LDA predicts that the (100) surface of RbKCaH4 (I4mm) (4.4 Å film) has an electron affinity of 1.1 eV.

PBEsol gives a Mn_Nb center (site 1 of 2) in monoclinic Nb₃Ni₅Sb₅ (C2, no. 5) (1/6 substitution) (remark: doubtful: it relaxed to a cell whose proportions differ from the given one's by over 8%) a net spin moment of the cell of 2.077 μB and a largest spin moment on one atom of 3.039 μB.